First-principles data

TiC [Fm-3m], cleavage on the (311) plane, cut between atomic planes 0.65 Å apart, with C outermost on one side and Ti on the other by r2SCAN (remark: r2SCAN probably overstates the clean faces' magnetism) => cleavage stress σ at an opening of 1.4 Å (unrelaxed) 34.1 GPa, cleavage stress σ at an opening of 1.9 Å (unrelaxed) 19.3 GPa, cleavage stress σ at an opening of 2.6 Å (unrelaxed) 8.48 GPa, cleavage stress σ at an opening of 3.6 Å (unrelaxed) 2.30 GPa
monoclinic ZrO<sub>2</sub>, F interstitial defect, net spin 1 μB at charge 0 and 0 μB at charge -1, in a metastable form at charge 0 by HISS (remark: such barriers missed their lab check, and real ones can be far lower) => classical activation energy for electron capture at charge 0, from the CC diagram 1.01 eV, Marcus barrier for electron capture in charge state 0 1.10 eV
a-InGaZnO (In:Ga:Zn = 1:3:6), O atom (neighbours Ga at 1.83 Å (which has 3 O), Zn at 2.04 Å (4 O), Zn at 2.12 Å (4 O), Zn at 2.21 Å (3 O); 2.49 Å from the defect) at an O vacancy (charge 0; the missing O was bonded to 1 Ga and 3 Zn; nearest metals Zn at 1.4 Å, Zn at 1.6 Å, Zn at 2.0 Å, Ga at 2.5 Å and Zn at 2.9 Å) by HSE06 ΔSCF on r2SCAN geometries (remark: not checked against measurements; a learned potential made the glass) => O 1s binding energy relative to the average for oxygen in the defect-free film 0.32 eV
Cl segregant at the N-terminated Cu(111)/TiN(111) coincidence interface, one solute atom per 0.66 nm², matched at 4:3 surface cells, rotated by 30°, TiN strained by -2.4% and -2.4% by r2SCAN (remark: not checked against measurements; an idealized interface, with no sites tried inside the TiN) => E<sub>seg</sub>,FS (solute, bulk Cu substitutional site to TiN fracture surface, negative if bound) -3.86 eV
Ir-substituting P at the [001] symmetric tilt Σ5 (310) grain boundary in CsCl-type IrAl, one solute atom per 0.85 nm² by RPBE (remark: not checked against measurements) => Rice-Wang strengthening energy per solute atom (positive = strengthening, negative = embrittling), solute in its most stable site on either fracture surface -1.63 eV
H<sub>2</sub> on Cp-precovered Ru(0001) (1.3 Cp/nm²), 1.59 nm² cell by rev-vdW-DF2 (remark: this method missed its lab check on clean surfaces; it may split as it lands; the clean surface's cell may differ in width) => change in adsorption energy relative to the clean surface (positive = weaker binding) 0.04 eV
diamond cubic Si [Fd-3m], Sn on Si's site next to interstitial Si, charge +1, spin 1/2, about Cs symmetry, nucleus: Si with 3 Si at 2.33 to 2.34 Å and 1 Sn at 2.53 Å, 4.7 Å from the atom with the most spin by PBEsol on HSE06 geometries (remark: this charge is never the stable one; the isotropic part lacks core polarization) => A<sub>iso</sub>(²⁹Si) -34.3 MHz, ²⁹Si anisotropic hyperfine parameter b (with A∥ = a + 2b) -1.38 MHz
O_i point defect near the interface of a-Al<sub>2</sub>O<sub>3</sub> on a-InGaZnO<sub>4</sub>, 1.5 Å into the amorphous InGaZnO4 from interface 1, bonded to 1 O at charge +2, bonded to 1 Al + 1 Ga at charge -2 by HSE06 (remark: one site in one model; this method missed its lab check) => a<sub>iso</sub> (17O, atom with the most spin, q = +1) -50.5 MHz
wurtzite InN, indium vacancies, charge -3, no free-carrier scattering, averaged over directions by HSE06 (partly with r2SCAN force constants) + T-matrix and Boltzmann transport (remark: the same calculation in r2SCAN missed its lab check on dopants that give free carriers; the defect's scattering is probably a little low; a lower structure may have been missed; this charge state may not be the stable one) => defect concentration n<sub>d</sub> that lowers κ<sub>L</sub> by 10% at room temperature 2e+18 cm⁻³, defect concentration n<sub>d</sub> that lowers κ<sub>L</sub> by 50% at room temperature 2.7e+19 cm⁻³
a-SiO<sub>2</sub> (4.1 OH/nm²), tricarbonyl(trimethylenemethane)ruthenium adsorbed on a full inhibitor layer of trimethoxy(phenyl)silane (bound by SiPh(OMe)3 + H* → SiC8H11O2* + CH4O; 2.1 per nm²), less one molecule per cell,, 1.45 nm² cell by ωB97M-V//r2SCAN+rVV10 (remark: not checked against measurements; one patch of a glass that a learned potential made; the reference layer relaxed to a lower form; the slab has a lower form) => molecular ΔE<sub>ads</sub> (negative for binding) -0.83 eV
Ag on free-standing 1L h-BN with an H-passivated single-ring hexavacancy, one H on each of its 6 edge atoms by RPBE on r2SCAN+rVV10 geometries (remark: not checked against measurements) => through-sheet diffusion barrier from where the atom lands 0.96 eV
wurtzite GaN [P63mc], Ga on N's site, charge 0, spin 1, about C3v symmetry, nucleus: Ga with 3 N at 1.92 to 1.94 Å and 1 Ga at 2.30 Å, 2.3 Å from the atom with the most spin, mean of 3 alike by DD-PBE0 on HSE06 geometries => ⁶⁹Ga nuclear quadrupole coupling eQV_zz/h 18.9 MHz, spin-up minus spin-down electron count in the atom's Voronoi cell 0.191 electrons
precursor complex for the gas-phase TaCl<sub>5</sub> + SiH<sub>2</sub> → Ta(SiH<sub>2</sub>Cl)Cl<sub>4</sub> insertion, singlet by r2SCAN-D4//ωB97X-D3(BJ) (remark: not checked against measurements) => enthalpy relative to the separated reactants at 298 K -119.2 kJ mol⁻¹
formation of TiI3* and CH4* from Ti(CH3)I3* and H* on Al-terminated γ-TiAl(110) by optB88-vdW//rev-vdW-DF2 (remark: this method puts whole depositions too far uphill) => ΔE<sub>r</sub> (each adsorbed species calculated separately) 0.05 eV
Mo(110) (clean surface), MoCl5 adsorbed on a full inhibitor layer of acetic acid (bound by AcOH → C2H3O* + O* + ½ H2; 3.9 per nm²), 1.54 nm² cell by rev-vdW-DF2//r2SCAN+rVV10 (remark: not checked against measurements) => molecular ΔE<sub>ads</sub> (negative for binding) -1.78 eV
one excess H2O in molecular or dissociated (2 OH) form in a-InGaZnO (In/Ga/Zn = 2/1/1) by r2SCAN (remark: a learned potential made the glass; not checked against measurements, and a related check on crystals missed) => standard deviation over sites beside voids of the energy as two hydroxyls less that as the whole molecule 0.31 eV
Si<sub>2</sub>Cl<sub>6</sub>* → SiCl<sub>2</sub>SiCl<sub>3</sub>* + Cl* on Si-terminated TiSi(210) (b < c < a) by r2SCAN+rVV10//rev-vdW-DF2 (remark: the same calculation in rev-vdW-DF2 missed its lab check; DFT didn't follow the whole path; the saddle is mainly another motion than the bond's breaking) => forward activation barrier from the adsorbed reactant 0.18 eV, transition-state energy referenced to the vapor-phase reactant -0.81 eV
a-InGaZnO (In:Ga:Zn = 1:3:2), O atom (bonded to 1 In, 2 Ga and 1 Zn; 3.24 Å from the defect) at an O vacancy (charge 0; the missing O was bonded to 2 In and 1 Ga; nearest metals In at 1.6 Å, Ga at 1.9 Å, In at 2.0 Å, Ga at 3.2 Å and Ga at 3.2 Å) by HSE06 on r2SCAN geometries (remark: such values missed their lab check; a learned potential made the glass) => ¹⁷O QCC (C_Q) -1.67 MHz
β-Si<sub>3</sub>N<sub>4</sub>, Sb at the N position, charge +1, spin 1/2, on the N site with 3 Si at a mean 1.74 Å, about Cs symmetry, nucleus: Si with 4 N at 1.70 to 1.84 Å, 4.99 Å from the atom with the most spin by DD-PBE0 on HSE06 geometries (remark: this charge is never the stable one) => spin-up minus spin-down electron count in the atom's Voronoi cell 0.005 electrons
polar orthorhombic (Pca21) ZrO2 with Nd on 6.25% of the cation sites and compensating vacancies on 1.56% of the O sites, stress-free, one quasi-random Zr30Nd2O63 cell, single domain, axis 1 the long one and 3 along the polarization as counted from fluorite by PBEsol (remark: not checked against measurements) => piezoelectric coefficient d<sub>33</sub> -3.0 pm/V, piezoelectric coefficient d<sub>31</sub> -1.7 pm/V, piezoelectric coefficient d<sub>32</sub> -3.4 pm/V, piezoelectric coefficient d<sub>15</sub> -3.3 pm/V, piezoelectric coefficient d<sub>24</sub> 9.8 pm/V, d33,f (clamped film, along c) -4.73 pm/V
single Ir atom adsorbed on Ti(0001) at a biaxial strain of −1.5% by PBEsol (remark: not checked against measurements; the program warned about an electronic state) => hopping diffusion barrier E<sub>hop</sub> along the lowest-barrier direction 0.340 eV
a-InGaZnO<sub>4</sub> model prepared by cooling at 270 K/ps, Ga atom (bonded to 5 O at 1.83 to 2.09 Å), defect-free, quenched sample 3 by r2SCAN (remark: such values missed their lab check; a learned potential made the glass) => ⁷¹Ga C_Q -17.6 MHz, η<sub>Q</sub> 0.60
the gas-phase reaction ZnCl(O2CH) → ZnHCl + CO2 by CCSD(T)//PBE0-D3(BJ) (remark: not checked against measurements) => ΔH^‡(298 K), single step 155.4 kJ mol⁻¹
W(110) (clean surface), reaction MoO2Cl2 → MoO2Cl* + Cl* at a full inhibitor layer of butylphosphonic acid (bound by BuPO3H2 → PC4H10O3* + ½ H2; 5.4 per nm²), 1.48 nm² cell, gas at 10 Pa by transition-state theory on rev-vdW-DF2//r2SCAN+rVV10 (remark: not checked against measurements; a product has no bond to the surface, and might desorb; an inhibitor lifts off the surface, over an unknown barrier; from a constrained structure, not a true saddle; includes a rearrangement of the surface; the adsorbed precursor is ionized, so this holds only at about one per cell; the inhibitors move aside, over an unknown barrier; the product can fall back, so it assumes a further step that takes 1 s; the top may be a constrained point on the way into the layer; with estimated vibrations) => log10 of the site-normalised net rate (s⁻¹) at 250 °C, parallel reactions not considered -9.6, log10 of the site-normalised net rate (s⁻¹) at 400 °C, parallel reactions not considered -10.6, log10 of the site-normalised net rate (s⁻¹) at 550 °C, parallel reactions not considered -11.2